DFT results

| formula | space group | system | functional | remark | result |
|---|---|---|---|---|---|
| WCrFeAl | F-43m | - | r²SCAN | without LO-TO splitting | highest-frequency Γ mode without LO–TO splitting 359 1/cm |
| NbAu2 | Cmcm | (001) surface, 4.8 Å film | r2SCAN+SOC | - | density of states N(E) averaged over approximately EF ± 0.2 eV 0.378 states/eV per atom |
| SrOs2O6 (10-11) surface | P-31m | t_film = 6.8 Å | HISS+SOC | - | electron affinity (EA) 4.02 eV |
| Ba2AuCu | Amm2 | - | PET-OMAD-S (machine-learned potential) | - | average volume per atom 31.0 Å³/atom |
| Rb2K2BeAs2 | - | thin film exposing the (11-20) face, thickness: approx. 8 Å, indexing: ordered cell | GGA-PBEsol | - | IP 2.72 eV |
| ordered HfS0.25Se0.25Te1.5 | Pm | neutral Hf self-interstitial, vs. pure elements, 24 atoms/cell | HSE06+D3(BJ) | doubtful: it includes the strain energy of another functional's geometry | defect formation energy -1.96 eV |
| BaGa2Ge2 (1 0 0) surface | Cmcm | t_film = 8.8 Å | HSEsol | - | density of states N(E) averaged over approximately EF ± 0.2 eV 0.240 states/eV per atom |
| disodium hexafluorotitanate (Na2TiF6) | P-31m | neutral Ti-on-Na antisite defect, 27 atoms/cell | GGA-PBEsol | - | total spin magnetic moment of the cell 3 Bohr magnetons; max. atomic spin moment ms 0.941 Bohr magnetons |